Simulation summary

tetragonal CdPb4Se5 (I4/mmm), constrained to the CdSn4Se5 lattice by PET-OMat-S (machine-learned potential) => elastic constant C44 9.21 GPa, Poisson's ratio (Hill average) 0.325, longitudinal speed of sound in a polycrystal 3.276 km/s, transverse speed of sound in a polycrystal 1.670 km/s, elastic Debye temperature 185.5 K
HgZn6Se7 (R3m) by r²SCAN+SOC => formation energy -0.75 eV per atom
ordered In0.75Ga0.25Te, atomically thin sheet, +1.5% uniaxial strain along the shortest lattice vector, other dimensions fixed by DFT (r2SCAN) => hole mass (harmonic mean over directions) 2.947 m_e, energy relative to the unstrained cell 1.338 meV/atom, uniaxial stress, positive in tension 0.740 N/m
SrCaTi2O6 (P4/mmm), on the lattice of SrCaHf2O6 by TPSS => calculated band gap 1.65 eV
tetragonal BGaN2 (P-4m2), +1% strain applied along the [110] axis by vdW-DF2 (remark: doubtful: the result may have an error that comes from the set-up or the analysis) => electron effective mass 0.49 electron masses
hexagonal AlGaO7Zn4 (P63/mmc), -1.5% biaxial strain parallel to (0001) by DFT (r2SCAN) => energy relative to the unstrained cell 5.443 meV/atom, mean in-plane stress, positive in tension -5.312 GPa
tetragonal Co2CuNb (I4/mmm) by DFT (PBEsol) => formation energy -0.09 eV per atom
monoclinic Mo3Ta4 (C2/m), -1% biaxial strain parallel to (001) by SOGGA11 => volume 16.9 Å³ per atom
monoclinic CoRhScSi2 (C2), +1% strain applied along the [100] axis by DFT (r2SCAN) => volume 14.5 Å³ per atom
triclinic Ge4P4Ru (P1), -0.75% strain applied along the [100] axis by MVS => calculated band gap 1.40 eV
tetragonal Pt4Si5 (I4/mmm) by DFT (PBEsol) => calculated band gap 0.00 eV
trigonal FeO6Sb2 (P-31m), P-31m ordered phase, 67% dissimilar pairs by DFT-LDA => density of states within about 0.4 eV of the Fermi level 0.426 states/eV per atom, spin polarisation near the Fermi level -95.95 %, largest spin moment on one atom 3.640 μB
monoclinic S4Te2VZr2 (Cm), applied [010]–[001] shear of +3% by HSE06+D3(BJ) => largest spin moment on one atom 1.809 μB
hexagonal Bi2Hf6Zn (P-62m) by DFT (r2SCAN) => volume 21.8 Å³ per atom
LiNCO (R-3) by r²SCAN+D3(BJ) => formation energy -0.32 eV per atom
GaAl4P5 (I-4m2) by DFT (PBEsol) => lowest optical phonon at the zone centre (negative if imaginary) 85.35 cm⁻¹, mean electronic relative permittivity 8.749, long-wavelength refractive index (mean over directions) 2.958